DFT results

DFT (r2SCAN) gives RbKTeO₄ (space group Ama2, #40) a Bader volume averaged over Rb sites of 27.1 Å3, a Bader volume averaged over K sites of 21.0 Å3, a Bader volume averaged over Te sites of 13.3 Å3 and a Bader volume averaged over O sites of 20.9 Å3. DFT (r2SCAN) gives Au₂InGe (space group Pmmn, #59) an enthalpy of formation of -0.1 eV atom⁻¹. DFT (r2SCAN) gives ZrSnSb (space group Fddd) a Bader volume averaged over Zr sites of 16.2 Å3, a Bader volume averaged over Sn sites of 28.1 Å3 and a Bader volume averaged over Sb sites of 30.0 Å3. r2SCAN+rVV10 predicts that RbAlP₂S₇ (space group C2, #5) has a per-atom electron population of the occupied Rb(4p) states of 6.0, a mean energy of the filled rubidium 4p states measured from the valence band edge of -9.89 eV, a per-atom electron population of the occupied Al(3p) states of 1.7, a per-atom electron population of the occupied P(3p) states of 2.8, a per-atom electron population of the occupied S(3p) states of 4.6 and a mean energy of the filled sulfur 3p states measured from the valence band edge of -2.29 eV. r2SCAN+rVV10 gives PdVTe₆ (space group P-1, #2) an enthalpy of formation of -0.2 eV atom⁻¹. DFT (r2SCAN) gives lanthanum oxide (space group R-3, #148) a VB1–VB2 splitting of 0.03 eV. DFT (r2SCAN) predicts that KLiTiO₃ (space group Cmcm, #63) has a m*_h,∥c of 1.3 m_0, a hole effective mass along [100] of 2.7 m_0 and a m*_h,b of 5.8 m_0. r2SCAN + SOC predicts that C₆H₁₈I₄N₂Pb (space group P2₁/c, #14) has a spin splitting of the valence band of 0.00 meV, a VB spin-splitting coefficient α of 0.00 eV Å, a conduction-band spin splitting Δ_c of 0.00 meV and a conduction band spin splitting parameter α_c of 0.00 eV Å. DFT (r2SCAN) gives Zr2Si (space group P-62m) a Bader volume averaged over Zr sites of 17.2 Å3 and a Bader volume averaged over Si sites of 25.1 Å3. DFT (r2SCAN) predicts that Mn2Sb3Te (space group Pm) has a worst-axis ρ_0λ of 55.0 ×10⁻¹⁶ Ω m². r2SCAN shifted to the HSE06 gap + SOC gives LaAt3 (space group Cmcm) a refractive index extrapolated to infinite wavelength of 2.54, an optical permittivity ε_opt of 6.46, an index of refraction at 589 nm of 2.95, a static electronic birefringence of 0.167, a double refraction for 589 nm light of 0.342 and a direct absorption onset at α = 1 μm⁻¹ of 2.02 eV. DFT (r2SCAN) predicts that Y₂Fe₂Si₂B (space group C2/m, #12) has an elastic tensor component C11 of 172 GPa, an elastic tensor component C12 of 60.5 GPa, an elastic tensor component C13 of 53.5 GPa, an elastic tensor component C22 of 250 GPa, an elastic tensor component C23 of 32.4 GPa and an elastic tensor component C33 of 203 GPa.